Computed values

crystal & case & functional & remark & ΔBE (Hf 4f, Fermi-referenced solid minus vacuum-referenced HfF4 gas) [eV] \\
\hline
TiN(111)/HfO2(001)/TiN(111) heterostructure with HfO2 in the monoclinic phase & Hf atom (bonded to 4 O at 1.99 to 2.26 Å and 1 Ti at 3.10 Å; 2.5 Å into the monoclinic HfO2(001) from the electrode's outer plane) in a stack & PBEsol ΔSCF on r²SCAN geometries & atoms' shifts narrowly missed their lab check; one small model of the interface; a final state screened by an electron from the metal, up to 1 eV under the poorly screened one; the oxide's binding energies are probably too high & -9.17 \\